Computed values

TlICl [P21/c] (window: 150 450) was studied in r2SCAN+rVV10, where its position of the strongest Raman peak between 150 and 450 cm⁻¹ equals 186 cm-1, its differential Raman cross-section per unit volume of the most intense peak between 150 and 450 cm⁻¹ equals 9861.6 10⁻⁹ per cm and steradian, its total Raman dS/dΩ (non-LO modes, 150–450 cm⁻¹) equals 13706.9 10⁻⁹ per cm and steradian, its area of the strongest Raman peak at 150–450 cm⁻¹ normalized to the total area above 50 cm⁻¹ (LO phonons omitted) equals 61 % and its frequency of the highest phonon mode at Γ without the non-analytical term correction (NAC) equals 186 cm-1.